When the first intermediate in the aqueous cleavage of the Zn-O bond of Zn(OH)(H2O)2-OIn(OH)2(H2O) (a cluster model of an oxide of In, Ga, Zn or Sn, such as IGZO or ITO) by HF2⁻ (3 further explicit waters, etchant at 1 mol/L, a path on which the metal first binds the new group; at this point: with the bond whole and a new group other than water on the metal) is calculated with B3LYP-D4/C-PCM, the Zn–O distance to the leaving group is 2.004 angstrom, the d(Zn–F) of the new bond is 1.916 angstrom and the angle between the newly bound group and the leaving group at the reaction center is 112 degrees.
When the first transition state in the aqueous cleavage of the Zn-O bond of Zn(OH)(H2O)2-OGa(OH)2(H2O) (a cluster model of an oxide of In, Ga, Zn or Sn, such as IGZO or ITO) by oxalic acid (3 further explicit waters, etchant at 1 mol/L, a path on which the metal first binds the new group; at this point: Zn-O forms) is calculated with B3LYP-D4/C-PCM, the Zn–O distance to the leaving group is 2.043 angstrom, the imaginary-mode frequency ν_i (magnitude) is 54 cm⁻¹, the zinc–oxygen separation along the forming bond is 2.988 angstrom and the attack angle relative to the bond to the leaving group is 97 degrees.